{"compound": "amorphous Al2O3 on amorphous InGaZnO4", "system": "Al atom (bonded to 4 O at 1.70 to 1.79 Å; 2.1 Å from the defect's centre; 0.2 Å into the amorphous InGaZnO4 from the interface) at an O vacancy (charge +2; 0.2 Å into the amorphous InGaZnO4 from the interface) in a stack", "method": "r2SCAN ΔSCF on HSE06 geometries", "remark": "atoms' shifts narrowly missed their lab check; one small model of the interface; includes a wider rearrangement of the stack; the frozen core made Al's shifts 12% off in test molecules", "XPS binding-energy shift of Al 2p from the same atom's defect-free value [eV]": 0.01}